First-principles data

InGa2AsSb2 [I-4m2, #119] was studied in GGA-PBEsol, where its heat of formation equals 0.05 eV atom⁻¹. Within PBE+D3(BJ), an atomically thin sheet of ordered Hf0.5Zr0.25Ti0.25NBr [Fmm2, #42] (number of layers: 1) is found to have a heat of formation of -1.70 eV atom⁻¹. The (010) facet of Al6As5P [Cm, #8] (18.1 Å thin film) was studied in PBE+D3 (remark: doubtful: it includes the strain energy of another functional's geometry), where its surface energy γ equals 0.91 J/m2. The (11-20) facet of wurtzite gallium phosphide (9.6 Å thin film) was studied in PBE+D3(BJ), where its valence band maximum below the vacuum level equals 5.45 eV. Experimentally, GaP (F-43m) has an ionisation energy of 6.05 eV.